{"compound": "Rh(cyclo[CH2CHCHCHCHCH])(MeCp) adsorbed on Rh(100)", "method": "rev-vdW-DF2", "remark": "a bond is so stretched that an adsorbate may be little more than its pieces", "shortest Rh-Rh bond length at the adsorbate/surface interface [Å]": 2.50, "minimum adsorbate–surface C–Rh distance [Å]": 2.11, "longest carbon-carbon bond length in the adsorbate [Å]": 1.53, "longest Rh–C bond in the adsorbed species [Å]": 2.17}